Calculated properties

formula, symmetry, case, functional, remark, result
Si interface diffusion at the Mo(110) ∥ β-Si₃N₄(0001) CSL interface, -, "periodic interface cell with 15:2 surface cells, 19.5° between the lattices, Si₃N₄ strain 3.6% × 1.5%", r2SCAN, this method missed its lab check; an idealized interface, migration barrier of the pair of substitutional Si and a vacancy on Mo sites (along [-111]) 2.95 eV; migration barrier of the pair of substitutional Si and a vacancy on Mo sites (along [1-12]) 2.95 eV; migration barrier of the Si interstitial or interstitialcy (along [-111]) 3.57 eV; migration barrier of the Si interstitial or interstitialcy (along [1-12]) 3.54 eV
Al3Hf, I4/mmm, "free-standing 0.48 nm diameter [110] nanowire, D022 structure, 6 atoms per repeat, as Al4Hf2", r2SCAN, "partly reconstructed from the ideal cut; magnetic here, unlike the bulk, perhaps spuriously; another spin state competes", largest atomic magnetic moment 0.46 μB; lowest atomic magnetic moment (negative if opposed to the largest) -0.02 μB; net sum of the atomic magnetic moments (per 6-atom cell) 0.89 μB
a-HfO₂/ML-WS₂, -, O atom (bonded to 4 Hf at 2.08 to 2.41 Å; 4.6 Å from the defect's centre; 5.2 Å into the amorphous HfO2 from the other interface) at an O vacancy (charge +2; 4.2 Å into the amorphous HfO2 from the interface) in a stack, HSE06 ΔSCF on HSE06+D3(BJ) geometries, atoms' shifts narrowly missed their lab check; one small model of the interface, core-level O 1s binding-energy shift (relative to the same atom without the defect) 0.53 eV
clean Pt(111), -, "ordered monolayer of the carboxylic acid C7H6O2 (R-COOH → RCOO* + ½ H2, R = phenyl)", BEEF-vdW on rev-vdW-DF2 geometries, "not checked against measurements; a small difference, which magnifies errors", "reaction energy per added molecule (on going from 3.75 to 4.28 per nm², negative if favourable) 0.2 eV; reaction energy per added molecule (on going from 4.28 to 5.00 per nm², negative if favourable) -0.1 eV"
α-cristobalite SiO2(101) with 4.9 single silanols per nm², -, "band of the Si-O stretch of OH bonded to Si (mixed with the bend of OH bonded to Si; motion of the slab's own bonds; the lower in wavenumber of 2 such; one mode per cell) at the reacting site after the step O-HfCl3* + iPrOH → O-HfCl2(OiPr)* + HCl (earlier: HfCl4 binds at O-H and loses Cl as HCl), 1.6 nm² cell", rev-vdW-DF2, such values missed their lab check in r2SCAN+rVV10; the product may have lower forms, harmonic wavenumber 903 cm-1
pristine MgO(100), -, "ordered monolayer of the carboxylic acid C11H5F17O2 (R-COOH → RCOO* + H*, R = 1H,1H,2H,2H-perfluorodecyl, H* on a surface anion)", r²SCAN+rVV10 on rev-vdW-DF2 geometries, "not checked against measurements; a small difference, which magnifies errors", "reaction energy per added molecule (on going from 2.84 to 3.25 per nm², negative if favourable) -3.0 eV; reaction energy per added molecule (on going from 3.25 to 3.79 per nm², negative if favourable) -3.0 eV"
P_i in amorphous Ta₄₀W₃₅Si₂₅, -, "inserted into the largest voids, then relaxed, average over sites", r2SCAN, a learned potential made the glass, Bader charge of P (at rest) -1.34 e; Bader volume of P (at rest) 16.5 Å³; magnetic moment of P (at rest) 0 μB; distance from P to its nearest atom (at rest) 2.40 Å
bare Ge(100) in the p(2×2) buckled-dimer reconstruction, -, "Cl atom (bonded to Si; Cl-Si 2.23 Å) of intact adsorbed Si2Cl6, surface concentration Γ = 0.78 nm⁻²", r²SCAN on r²SCAN+rVV10 geometries, "at best metastable, as a reacted form is lower", "Bader charge of Cl (ground state) -0.76 e; Bader charge of Cl (with the core hole, counting its charge) -0.06 e; adsorbate's gain of Bader electrons with the core hole (which overstates the charge transfer) 0.32"
monoclinic hafnia, -, "Si at the Hf position complexed with Nb at the Hf position, charge +1, atom: O with 1 Si at 1.70 Å and 3 Hf at 2.38 to 2.79 Å, 1.7 Å from the defect", r²SCAN ΔSCF, such values missed their lab check, core-level O 1s binding-energy shift (relative to the same site in the perfect crystal) 0.58 eV; core-level O 1s binding-energy shift (relative to the mean over O's sites in the perfect crystal) 0.82 eV; initial-state part of the O 1s shift (relative to the same site in the perfect crystal) 0.45 eV; final-state (screening) part of the O 1s shift (relative to the same site in the perfect crystal) 0.13 eV
gaseous Ni(NH2)2, -, name: diamidonickel, binary-encounter-Bethe (BEB) theory on G0W0 levels//ωB97X-D3(BJ), not checked against measurements, peak total electron-impact ionization cross section 9.78 Å²; electron energy at the peak of the ionization cross section 88 eV
HfSiO4, I41/amd, "N on O's site, net spin 1 μB at charge +4 and 2 μB at charge +3", DD-r²SCAN, it has rearranged away from the named sites; the same atoms are lower as another defect; one charge is never the lowest (negative U); the spin is unsure; one vibration describes it poorly; from an extrapolated curve; such values missed their lab check, "Huang Rhys factor (charge +4, from the geometry of charge +3) 68"
corundum (aluminum oxide), -, "Au interstitial defect, charge 0, spin 1/2, about C1 symmetry, nucleus: Al with 5 O at 1.79 to 1.95 Å, 2.28 Å from the atom with the most spin", HSE06, this charge is never the stable one; the isotropic part lacks core polarization, isotropic ²⁷Al hyperfine coupling a 137 MHz; axial ²⁷Al hyperfine coupling b (A∥ = a + 2b) 8.37 MHz
zinc-blende ZnS, -, "Ag at the Zn position, spin magnetic moments of 1 and 0 μB in charge states 0 and -1, respectively", HISS, -, mass-weighted displacement ΔQ between the charge states (0/-1) 1.91 amu^½ Å; largest displacement of an atom between the charge states (0/-1) 0.09 Å
"SrO-terminated tetragonal SrTiO₃ (001), bare before modification, with 9.9 O/nm² substituted by 2 F each", -, "reaction O(surface) + 2 HF(g) → 2 F(surface) + H2O(g), 1.21 nm² supercell", RPBE//r²SCAN+rVV10, "not checked against measurements; a rebuilt layer, which a real surface needn't reach", mean reaction energy (from zero up to this coverage) -2.30 eV; mean reaction energy (from 7.4 per nm² up to this coverage) -2.32 eV
the aqueous reaction CH3COOH + SiF(NHSiH3)3 → SiF(NHSiH3)2(OC(O)(CH3)) + SiH3(NH2), -, "undissociated molecules at 1 mol/L in pure water, no explicit solvent", ωB97M-V/C-PCM//B3LYP-D4, checked against only a few measurements, Gibbs energy of reaction at 25 °C -14.3 kJ/mol
hydroxyl-terminated wurtzite ZnO(0001) with bridging OH at a surface density of 5.6 nm⁻², -, "Sn atom (in C2H7OSn; bonded to O and 2 C, and to O of the surface) of the adsorbed product of the step O-SnMe3* + H2O → O-SnMe2(OH)* + CH4 (earlier: SnMe4 binds at O-H and loses Me as CH4), surface concentration Γ = 0.92 nm⁻²", HSE06 ΔSCF on r²SCAN+rVV10 geometries, not checked against measurements; the slab has an unscreened polarization field; the product may have lower forms, core-level Sn 3d5/2 binding-energy shift (relative to Sn bonded to 4 C in gaseous SnMe4) -1.24 eV
reaction Ni(iPr-dad)2* → Ni(iPr-dad)* + iPr-dad* on Ni/Si-terminated NiSi(111) precovered with 3.9 Cl per nm², -, "1.54 nm² cell, iPr-dad: 1,4-diisopropyl-1,4-diazabutadiene", harmonic transition-state theory on RPBE//rev-vdW-DF2, "the search may have missed a lower arrangement of the layer; may be too fast, as any rise to the separated fragments isn't counted", "log10 of the reaction probability per collision from the gas (300 °C, if the layer doesn't block it) -22.7"
*MoF₆ → *MoF₅ + *F on Mo(110) predosed with aluminum to 14.3 atoms nm⁻², -, supercell area of 1.12 nm², RPBE//rev-vdW-DF2, the saddle is mainly another motion than the bond's breaking, energy of the transition state relative to the gas-phase reactant -2.27 eV
Zn₂SnO₄ (P₄₁₂₂) containing 7.7×10²⁰ cm⁻³ substitutional F on O sites (1.56% site fraction), -, "periodic array of neutral dopants, site beside 3 Zn and 1 Sn, at the undoped r2SCAN lattice, site symmetry 1, no SOC", TASK on r²SCAN geometries, "the same calculation in HSE06 missed its lab check; another form is close in energy, and other methods may prefer it", calculated change in the band gap on doping (between the host-like band edges) -0.066 eV
reaction Ru(Me-amd)2(CO)2* + O* → Ru(CH3NC(CH3)NCH2)(Me-amd)(CO)2* + OH* on Ru(0001), -, "Me-amd: N,N'-dimethylacetamidinate", harmonic transition-state theory on rev-vdW-DF2, "this method missed its lab check on barriers; the barrier may be far too high, as the path may not begin at the reactant's lowest pose", "log10 of the forward rate constant in s⁻¹ (200 °C, per site at unit coverages) 0.2; log10 of the forward rate constant in s⁻¹ (300 °C, per site at unit coverages) 2.4; log10 of the forward rate constant in s⁻¹ (400 °C, per site at unit coverages) 4.0; log10 of the backward rate constant in s⁻¹ (300 °C, per site at unit coverages) 4.2"
diamond cubic Si, Fd-3m, "Au on Si's site next to Ga on Si's site, charge -1, spin 1/2, about Cs symmetry, nucleus: Si with 4 Si at 2.32 to 2.36 Å, 4.69 Å from the atom with the most spin, mean of 2 alike", PBEsol on HSE06 geometries, the isotropic part lacks core polarization, isotropic ²⁹Si hyperfine coupling a -13.9 MHz; axial ²⁹Si hyperfine coupling b (A∥ = a + 2b) -2.30 MHz
the gas-phase protolysis TaH3Br2 + H2 → TaH4Br + HBr, -, -, ωB97X-D3(BJ), -, Ta-Br distance (reacting bond in the first reactant) 2.40 Å; Ta-Br Mayer bond order (reacting bond in the first reactant) 1.21; Hirshfeld charge on the Ta in the first reactant 0.46 e; H-H distance (reacting bond in the second reactant) 0.76 Å; H-H Mayer bond order (reacting bond in the second reactant) 1.00
Si2N2O, Cmc21, "Bi on Si's site, net spin 0 μB at charge +1 and 1 μB at charge 0", DD-r²SCAN, such values missed their lab check, emission width at 0 K (electron capture at charge +1) 0.53 eV; emission width at 0 K (hole capture at charge 0) 0.55 eV
amorphous In-Ga-Zn oxide (In:Ga:Zn = 2:1:1), -, "O atom (neighbours Ga at 1.90 Å (which has 4 O), In at 2.11 Å (5 O), In at 2.21 Å (6 O), Zn at 2.25 Å (5 O); 3.72 Å from the defect) at an O vacancy (charge 0; the missing O was bonded to 2 In, 1 Ga and 1 Zn; nearest metals Ga at 2.2 Å, Zn at 2.2 Å, In at 2.3 Å, In at 2.6 Å and In at 3.0 Å)", r2SCAN, not checked against measurements; a learned potential made the glass; includes a lasting rearrangement of the glass; with the core hole its sign may differ, initial-state O 1s binding-energy shift (relative to its element's mean in the defect-free film) 0.75 eV; initial-state O 1s binding-energy shift (relative to the same atom without the defect) 0.96 eV